DFT results

When a free-standing (110) film of 6 cation layers cut from rutile (P42/mnm) GeO2 (2×1 cell, bare, doped with 2 La for Ge and 1 O vacancy per 36 Å² cell, dopants in the second cation layer) is calculated with one-shot HSE06 on r²SCAN+rVV10 orbitals and geometries (remark: not checked against measurements), the solution energy (taking up hexagonal La2O3 and giving off rutile GeO2) is 0.118 eV per La.

We ran LDA on r²SCAN+rVV10 geometries on a free-standing (-111) film of 6 cation layers cut from monoclinic (P21/c) Hf0.5Zr0.5O2 (Hf and Zr in alternate planes, bare, doped with 1 La for Hf and 1 F for O per 44 Å² cell, dopants in the outermost cation layer) (remark: not checked against measurements) and found that its La incorporation energy from hexagonal La2O3 and HF with monoclinic HfO2 and H2O formed is -2.479 eV per La and its vacuum-level offset of the doped film minus that of the undoped film (dopant-side face relative to the opposite face) is -0.86 eV.

When a slab model of the monoclinic HfO2 (001) surface (P21/c, free-standing, 6 cation layers) (2×1 cell, bare, doped with 1 La for Hf and 1 F for O per 53 Å² cell, dopants in the middle layers) is calculated with r²SCAN+rVV10 (remark: not checked against measurements), the La incorporation energy from hexagonal La2O3 and HF with monoclinic HfO2 and H2O formed is 0.162 eV per La and the magnitude of the doping-induced change in the vacuum-level step is 0.35 eV.

When a (10-10)-cut slab of B4 (wurtzite, P63mc) AlN with 6 cationic layers and vacuum on both sides (3×2 cell, bare, doped with 1 La for Al per 92 Å² cell, dopants in the second cation layer) is calculated with LDA on r²SCAN+rVV10 geometries (remark: not checked against measurements), the solution energy (taking up rock-salt LaN and giving off wurtzite AlN) is 1.978 eV per La and the vacuum-level offset of the doped film minus that of the undoped film (dopant-side face relative to the opposite face) is -0.63 eV.

We ran one-shot HSE06 on r²SCAN+rVV10 orbitals and geometries on a slab model of the monoclinic ZrO2 (111) surface (P21/c, free-standing, 6 cation layers) (bare, doped with 1 La for Zr and 1 interstitial H per 49 Å² cell, dopants in the middle layers) (remark: not checked against measurements) and found that its E_sol (from H2O and hexagonal La2O3, releasing m-ZrO2) is 0.867 eV per La.